- N5Ta4 in No. 87, B trapped at a vacancy of Ta: RPBE on rescaled r2SCAN geometries (remark: not checked against measurements) log10 of the vacancy concentration per host atom required to trap 50% of the B at 100 °C -29.3, log10 of the vacancy concentration per host atom required to trap 50% of the B at 400 °C -16.4, log10 of the vacancy concentration per host atom required to trap 50% of the B at 800 °C -10.4
- RuO2 in P42/mnm, B trapped at a vacancy of Ru: RPBE on rescaled r2SCAN geometries (remark: not checked against measurements; run without spin, though r2SCAN would give the crystal moments) log10 of the vacancy concentration per host atom required to trap 50% of the B at 100 °C -31.2, log10 of the vacancy concentration per host atom required to trap 50% of the B at 400 °C -17.6, log10 of the vacancy concentration per host atom required to trap 50% of the B at 800 °C -11.3